Computed values

compound; symmetry; system; measured; functional; remark; result
SnSiO4; Fmmm; -; -; rigid-ion Morse (force field); -; lowest zone-center optical phonon frequency (negative if imaginary) -80.96 1/cm
WTiHfN3; #156; -; -; PET-MAD-S 1.6 (machine-learned potential); doubtful: it relaxed to a cell whose proportions differ from the given one's by over 8%; lowest zone-center optical phonon frequency (negative if imaginary) 90.89 1/cm
Ga2NP; #156; -; -; SevenNet-0 (machine-learned potential); -; lowest zone-center optical phonon frequency (negative if imaginary) 83.51 1/cm
aluminum niobate; #115; -; -; MACE-MPA-0 (machine-learned potential); -; lowest zone-center optical phonon frequency (negative if imaginary) 31.58 1/cm
antifluorite sodium oxide; -; +1.2% uniaxial strain along [111]; -; LDA; -; "lowest zone-center optical phonon frequency (negative if imaginary) 249.8 1/cm; mean clamped-ion dielectric constant 3.139; long-wavelength index of refraction (isotropic average) 1.772"
Zr2CN; #123; +1.5% biaxial strain in the (100) plane; -; PBE; -; lowest zone-center optical phonon frequency (negative if imaginary) 199.8 1/cm
GeSSe; #156; -; -; PBE+D3(BJ); doubtful; lowest zone-center optical phonon frequency (negative if imaginary) 148.0 1/cm
titanium dioxide; #62; -4.5% biaxial strain in the (001) plane, other dimensions held; "unstrained TiO2 (anatase, I41/amd): refractive index 2.5612 (at 589.3 nm); unstrained TiO2 (rutile, P42/mnm): electronic permittivity 7.37 (weighted mean over directions)"; PBEsol; -; "lowest zone-center optical phonon frequency (negative if imaginary) 68.06 1/cm; mean clamped-ion dielectric constant 4.478; long-wavelength index of refraction (isotropic average) 2.116"
In2PAs; P-4m2; +1.6% biaxial strain in the (110) plane; -; LDA; -; lowest zone-center optical phonon frequency (negative if imaginary) 57.38 1/cm
1T-nickel ditelluride; #164; -; -; LDA; -; lowest zone-center optical phonon frequency (negative if imaginary) 87.14 1/cm
In2CrO6; P-31m; -; -; PBEsol; -; lowest zone-center optical phonon frequency (negative if imaginary) -133.6 1/cm
L12 Fe3Ga; Pm-3m; -; -; PBEsol; -; lowest zone-center optical phonon frequency (negative if imaginary) 192.7 1/cm
SiGe; Pmma; -; -; LDA; -; lowest zone-center optical phonon frequency (negative if imaginary) 98.74 1/cm
RhPtAl2; C2/m; -; -; PET-OMat-S (machine-learned potential); -; lowest zone-center optical phonon frequency (negative if imaginary) 99.04 1/cm
Cd2Cs2Sb2SeS5; #8; -; -; PET-MAD-S 1.6 (machine-learned potential); -; lowest zone-center optical phonon frequency (negative if imaginary) -109.0 1/cm
rock-salt scandium nitride; #225; +3% biaxial strain in the (111) plane, other dimensions held; -; PBE; -; lowest zone-center optical phonon frequency (negative if imaginary) 216.4 1/cm
molybdenum diselenide; -; freestanding sheet, +0.5% uniaxial strain in its plane, at right angles to a shortest lattice vector; -; PBEsol; -; lowest zone-center optical phonon frequency (negative if imaginary) 167.1 1/cm
cubic Li3Bi; Fm-3m; +2.4% biaxial strain in the (001) plane; -; PBEsol; -; lowest zone-center optical phonon frequency (negative if imaginary) 150.4 1/cm
hexagonal sodium antimonide; -; +1.6% biaxial strain in the (0001) plane, other dimensions held; -; PBE; -; lowest zone-center optical phonon frequency (negative if imaginary) 48.37 1/cm
Al2GaInN4; #111; -; -; PBE; -; "lowest zone-center optical phonon frequency (negative if imaginary) 152.1 1/cm; mean clamped-ion dielectric constant 5.756; long-wavelength index of refraction (isotropic average) 2.399"
InBN2; #156; on the lattice of GaBN2; -; PBEsol; -; "lowest zone-center optical phonon frequency (negative if imaginary) 149.0 1/cm; mean clamped-ion dielectric constant 6.836; long-wavelength index of refraction (isotropic average) 2.615"
Hg4Ni; #229; at 6 GPa; -; LDA; -; lowest zone-center optical phonon frequency (negative if imaginary) 30.24 1/cm
Sn6Cu5Co; #164; -; -; PBEsol; -; lowest zone-center optical phonon frequency (negative if imaginary) 58.50 1/cm
PdSr2O3; #71; +2% uniaxial strain along [001]; -; WC; -; lowest zone-center optical phonon frequency (negative if imaginary) -127.7 1/cm
ScAlN2; P4/mmm; +3% biaxial strain in the (100) plane, other dimensions held; -; PBE; -; lowest zone-center optical phonon frequency (negative if imaginary) -142.3 1/cm
Al4As3Sb; R3m; -; -; PBE; -; lowest zone-center optical phonon frequency (negative if imaginary) 48.17 1/cm
ordered Ge0.25Si0.75; #11; at 4.5 GPa; -; Tersoff (force field); -; lowest zone-center optical phonon frequency (negative if imaginary) 126.9 1/cm
molybdenum ditelluride; -; freestanding sheet, +1% biaxial strain in its plane; -; LDA; -; lowest zone-center optical phonon frequency (negative if imaginary) 119.3 1/cm
MgZnO2; P-4m2; -1.2% biaxial strain in the (100) plane; -; PET-MAD-S 1.6+D3(BJ) (machine-learned potential); -; lowest zone-center optical phonon frequency (negative if imaginary) 187.5 1/cm
zinc silicon nitride; #160; +2.4% biaxial strain in the (0001) plane; -; LDA; -; lowest zone-center optical phonon frequency (negative if imaginary) 168.1 1/cm
Ru2CeSi2; #139; -1.5% biaxial strain in the (001) plane; -; PBEsol; -; lowest zone-center optical phonon frequency (negative if imaginary) 119.0 1/cm
InGaN2; P3m1; +2% biaxial strain in the (10-10) plane, other dimensions held; -; PBEsol; -; lowest zone-center optical phonon frequency (negative if imaginary) 106.1 1/cm